Computed values

Formula & Symmetry & Case & Method & Workfunction [eV] \\
\hline
tetragonal Y$_{2}$CoGa$_{8}$ & P4/mmm, tetragonal & (101) slab, outermost layer Ga, subsurface Ga and Y & DFT-r2SCAN & 4.02 \\
cubic WBe$_{22}$ & Fd$\bar{3}$m, cubic & (111) slab, outermost layer 10 Be, subsurface 6 Be & DFT-r2SCAN & 4.95 \\
Ta5Sb4 & I4/m & (310) surface, ending in Sb (out of TaSb) over Ta, Sb, Ta (out of TaSb) and Ta & DFT-r2SCAN & 4.56 \\
tetragonal LaMnIrSi$_{2}$ & I$\bar{4}$m2, tetragonal & (101) slab, outermost layer Mn, subsurface Si & DFT-r2SCAN & 4.21 \\
orthorhombic TbCoC$_{2}$ & Amm2, orthorhombic & (100) slab, outermost layer a half-occupied layer of Tb, subsurface CoC$_{2}$ & DFT-r2SCAN & 2.19 \\
HoFe4Al8 intermetallic & I4/mmm, No. 139 & (110) surface plane, terminated by HoFe2 over 2 Al & DFT-r2SCAN & 3.56 \\
rhombohedral Eu$_{3}$As$_{2}$S$_{8}$ & R$\bar{3}$c, rhombohedral & (0001) slab, outermost layer As, subsurface 3 S & r2SCAN+rVV10 & 5.29 \\
orthorhombic Zr$_{8}$Co$_{2}$IrCu & C222, orthorhombic & (110) slab, outermost layer Zr, subsurface Zr$_{2}$CoCu & DFT-r2SCAN & 3.70 \\